First-principles data

surface reaction NH$_{2}$NH_ads → NHNH_ads + H_ads on single-crystal Ir(100) by r²SCAN+rVV10//rev-vdW-DF2 (remark: not checked against measurements) => energy of reaction with all species adsorbed separately -0.95 eV